BaSiAs2 (I-42d) by r2SCAN+rVV10 -> Pugh ratio (K/G) 1.88, longitudinal sound velocity vL 4.23 km/s, speed of sound (transverse waves) 2.36 km/s, average sound speed v_avg 2.63 km/s, T_Debye 262 K, minimal lattice thermal conductivity (k_min) 0.56 W m-1 K-1